Calculated properties

crystal, case, theory, remark, "C 1s core-level binding energy (CLBE, from the surface's pre-adsorption vacuum level, aligned to one measured peak) [eV]"
α-cristobalite SiO₂ (101) with a trimethylsiloxy grafting density of 2.4 nm⁻² and a surface OH density of 2.4 nm⁻², "C atom (in a molecule with no bond to the surface; bonded to 2 O and C) of intact adsorbed acetic acid, adsorbed at a surface density of 0.61 × 10¹⁴ per cm²", r²SCAN ΔSCF on r²SCAN+rVV10 geometries, "its lab check passed, but had no case like this; one of several forms of this termination; at best metastable, as a reacted form is lower; less sure, as electrons probably drifted into a level that the hole pulls down", 294.22